Simulation summary

Task: estimate the HSE result for A-La2O3 (+2.4% shear strain between [0001] and [11-20]).
Answer: theoretical energy gap 5.2 eV
When unstrained La2O3 (P-3m1) is measured, the band gap is 5.5 eV.

Q: What does r²SCAN give for FeMnYSi2 (I-4m2, #119)?
A: The theoretical energy gap is 0.0 eV.

Q: What does HSE give for PbAlO3 (P-31m, #162)?
A: The theoretical energy gap is 1.4 eV.

Q: What does r2SCANh give for α-GeS (-1.6% uniaxial strain along [001])?
A: The theoretical energy gap is 1.8 eV.
As measured, unstrained GeS (Pnma) has a band gap of 1.65 eV.

Q: What does HSEsol give for TaBi2NaO6 (R3, #146) (+1.5% biaxial strain in the (10-10) plane)?
A: The theoretical energy gap is 4.1 eV.

Task: estimate the r²SCAN result for Mg4Ag3PtSb4 (P-43m).
Answer: theoretical energy gap 0.0 eV

Task: estimate the HSE result for beta-HfBaP2O8.
Answer: theoretical energy gap 6.2 eV

Task: estimate the HSE result for ordered PbS0.4Se0.6 (I4/mmm, #139).
Answer: theoretical energy gap 0.8 eV

Task: estimate the HSE result for Cu5Pt (P4/mmm, #123).
Answer: theoretical energy gap 0.0 eV

Task: estimate the HSE12 result for Cu3InO2 (P2, #3).
Answer: theoretical energy gap 0.2 eV

Q: What does HSE give for IrNaSeS (Cm, #8)?
A: The theoretical energy gap is 1.9 eV.

Task: estimate the HSE result for SnSi5C6 (P3m1, #156).
Answer: theoretical energy gap 1.6 eV